With r2SCAN+U, we obtain for NiSbO₃ (R3̄) a bulk modulus of 154 GPa.